r²SCAN run on YAlO3 in R-3c, (11-20) surface plane, 7.9 Å film finished: IP = 6.7 eV
PBE+D3(BJ) run on InGa3Se4 in P1 finished: avg. distance from Ga to its 4 NNs = 2.529 angstrom
optB88-vdW run on MoO3 in Pm-3m, Nb incorporated on the Mo sublattice, 1 in 8 (remark: doubtful: it includes the strain energy of another functional's geometry) finished: substitutional energy = -1.2 eV
LAK run on Ge2SiN4 in Imma, neutral N monovacancy (next to 2 Ge and 2 Si), 28-atom cell, from the pure elements (remark: doubtful: it includes the strain energy of another functional's geometry) finished: formation energy = 3.6 eV
vdW-DF-cx run on TiSiO4 in Cmmm, (010) surface, 15.7 Å film finished: IP = 7.5 eV
r²SCAN run on pyrite-type CoSe2, (001) surface plane, 8.8 Å film finished: net magnetic moment μ = 0.3 μB per atom
PBEsol run on Pb2SSe in Pmm2, neutral Se-on-S antisite defect, 32-atom cell finished: mean outward NN displacement Δr around the defect = 0.047 angstrom, largest atomic shift in the host crystal = 0.082 angstrom
r²SCAN run on MgZn2Te3 in Cm finished: unit-cell parameter a = 16.36 angstrom, b-axis lattice constant = 4.393 angstrom, lattice parameter c = 10.52 angstrom
MACE-MPA-0 (machine-learned potential) run on CoPtSi4 in R-3m, (11-20) surface plane, 5.9 Å film finished: specific surface energy = 1.3 J m⁻²
r²SCAN run on ZrSeTe in P3m1, sheet, 2 layers (remark: doubtful) finished: E_vac − EF = 5.0 eV
PET-OMat-S (machine-learned potential) run on LiFeP in P4/nmm, (100) surface plane, 5.5 Å film finished: specific surface energy = 1.5 J m⁻²
r²SCAN run on diamond cubic Si in Fd-3m, (001) surface plane, 6.8 Å film, hydrogen-capped finished: E_vac − E_CBM = 3.6 eV
PET-OMat-S (machine-learned potential) run on Ca3CdN2I2 in Cmm2 finished: atomic volume = 29 Å^3/atom
PBEsol run on K3Ta2NbO9 in P4/mmm, neutral interstitial F atom, 30-atom cell finished: total magnetic moment per cell = 1 Bohr magnetons, maximum local spin moment = 0.477 Bohr magnetons
r²SCAN run on Pt2Ni6GeSi7 in Pm, Al substituting for Ni (site 6 of 6), 16.7% Al finished: N(E) within ~0.4 eV of EF = 0.315 states/eV per atom
PET-MAD-S 1.6 (machine-learned potential) run on Te3CrO12 in Pmm2 finished: atomic volume = 13 Å^3/atom